{"compound": "the reaction SiF3* → SiF2* + F* on Si-terminated NiSi2(111)", "method": "optB88-vdW//rev-vdW-DF2", "remark": "the same calculation in rev-vdW-DF2 missed its lab check", "activation barrier from the adsorbed reactant [eV]": 1.07}
{"compound": "interstitial hydrogen in amorphous indium gallium zinc oxide (In:Ga:Zn = 4:1:1)", "system": "mean over 9 sites with 3 In around the hydroxyl's O", "method": "DFT-HSE06", "remark": "a learned potential made the glass; not checked against measurements", "lowest single-hop barrier (charge +1, the proton moves to another O) [eV]": 0.49}
{"compound": "amorphous InGaZnO4 with an O vacancy", "system": "N = 168 atoms, sample 7, E_F − E_CBM = 0, with respect to ½O2", "method": "DD-PBE0", "remark": "a learned potential made the glass; not checked against measurements; corrected for the glass's own relaxation", "lowest formation energy plus long-range migration barrier (charge +2) [eV]": 4.21}
{"compound": "α-quartz SiO2", "space_group": "P3221", "system": "C on O's site next to Ge on Si's site, charge -1, spin 1/2, about C1 symmetry, nucleus: O with 1 Si at 1.60 Å and 1 Ge at 1.78 Å, 2.93 Å from the atom with the most spin", "method": "DFT-HSE06", "isotropic ¹⁷O hyperfine coupling a [MHz]": -2.92, "axial ¹⁷O hyperfine coupling b (A∥ = a + 2b) [MHz]": -2.38, "quadrupole coupling eQVzz/h of ¹⁷O [MHz]": -5.37, "field-gradient asymmetry η": 0.39, "net spin on the atom (in its Voronoi cell) [electrons]": 0.011, "net p spin on the atom (in its PAW sphere) [electrons]": 0.009}
{"compound": "gas-phase ion-pair formation e⁻ + SiMe2(SiH3) → SiMe2⁺ + SiH3⁻ + e⁻", "method": "B2GP-PLYP-D3(BJ)//ωB97X-D3(BJ)", "remark": "not checked against measurements", "thermochemical threshold energy at 0 K [eV]": 8.71}
{"compound": "monoclinic ZrO2", "space_group": "No. 14", "system": "Sb atom occupying a Zr lattice site, charge 0, spin 1/2, about C1 symmetry, nucleus: O with 3 Zr at 2.11 to 2.22 Å, 2.55 Å from the atom with the most spin", "method": "DFT-HSE06", "remark": "this charge is never the stable one", "isotropic ¹⁷O hyperfine coupling a [MHz]": -19.0, "axial ¹⁷O hyperfine coupling b (A∥ = a + 2b) [MHz]": -6.34, "net spin on the atom (in its Voronoi cell) [electrons]": 0.045, "net s spin on the atom (in its PAW sphere) [electrons]": 0.002, "net p spin on the atom (in its PAW sphere) [electrons]": 0.030}
{"compound": "additional Cl atom in a-WN", "system": "in one cell, at the most stable site, with nearby atoms W 2.44, W 2.47, W 2.48, N 2.63, N 2.70, N 2.79, W 3.00 Å away, without zero-point energy", "method": "PBEsol on rescaled r²SCAN geometries", "remark": "not checked against measurements; a most stable site has a host atom moved to another place, and a lower one may have been missed; a learned potential made the glass", "solution energy at the most stable site (per atom, from Cl2 gas) [eV]": 0.07}
{"compound": "hydroxylated α-Al2O3(0001) surface (15.3 bridging OH nm⁻²)", "system": "reaction O-H* + Ru(EtCp)2 → O-Ru(EtCp)* + EtCpH (first ligand exchange), cell cross-section 1.37 nm² parallel to the surface", "method": "r²SCAN+rVV10", "remark": "not checked against measurements", "adsorption energy before reaction (negative if bound) [eV]": -1.06, "reaction energy (from the separated reactants to the separated products) [eV]": 1.37, "reaction energy (from the separated reactants to the separated products, at the best site found) [eV]": 1.32, "reaction energy (from the separated reactants to the adsorbed products, before desorption) [eV]": 2.06}
{"compound": "tetragonal BaTiO3", "space_group": "No. 99", "system": "Ru at an interstitial site", "method": "DD-RSH-CAM", "remark": "the perfect host is probably unstable at 0 K; a lower state may be missing; less sure for a partly filled d or f shell; this method missed its lab check", "transition level above valence band (+1/0) [eV]": 3.80, "transition level below conduction band (+1/0) [eV]": 0.56}
{"compound": "hydrogen-passivated Si0.5Ge0.5(100)-2×1 surface with a single H bonded to every dimer atom", "system": "etch step (*GeH)(*Si)2SiH + H2O(g) → (*GeH)(*Si)SiH(OH) + *SiH (H2O breaking the Si-Si back bond), reactant geometry at Si: r(Si–H) = 1.49, r(Si–Si) = 2.35 and 2.36, r(Si–Ge) = 2.46 Å, scissile bond 2.36 Å, A_cell = 1.22 nm²", "method": "transition-state theory on r²SCAN+rVV10", "remark": "this method missed its lab check on barriers; one random arrangement of the alloy", "log10 of the rate of crossing the barrier in s⁻¹ (from the gas at 1 Torr, per free site, 25 °C)": -19.0, "log10 of the rate of crossing the barrier in s⁻¹ (from the gas at 1 Torr, per free site, 250 °C)": -9.9, "log10 of the rate of crossing the barrier in s⁻¹ (from the gas at 1 Torr, per free site, 600 °C)": -4.9, "log10 of the rate constant of crossing the barrier in s⁻¹ (from the adsorbed state, 25 °C)": -13.9, "log10 of the rate constant of crossing the barrier in s⁻¹ (from the adsorbed state, 250 °C)": -3.4}
{"compound": "C", "space_group": "No. 227", "system": "Br substitutional, 1E20 defects/cc, defect charge +1, free-carrier scattering off", "method": "PBEsol (partly with r²SCAN force constants) + T-matrix and Boltzmann transport", "remark": "the same calculation in r2SCAN missed its lab check on dopants that give free carriers; from a small supercell, whose images affect the defect strongly; the force constants are rough", "mean phonon-defect scattering rate from the force-constant change alone (4 THz) [ns⁻¹]": 1.6, "mean phonon-defect scattering rate from the force-constant change alone (6 THz) [ns⁻¹]": 11, "mean phonon-defect scattering rate from the force-constant change alone (8 THz) [ns⁻¹]": 54, "mean phonon-defect scattering rate from the force-constant change alone (12 THz) [ns⁻¹]": 240, "mean phonon-defect scattering rate from the force-constant change alone (16 THz) [ns⁻¹]": 150, "mean phonon-defect scattering rate from the force-constant change alone (24 THz) [ns⁻¹]": 98}
{"compound": "NH2(ads) on freestanding ML-WS2", "system": "molecularly adsorbed at 0.72 per nm²", "method": "ωB97M-V//r²SCAN+rVV10", "remark": "not checked against measurements", "adsorption energy (negative if bound) [eV]": -0.17}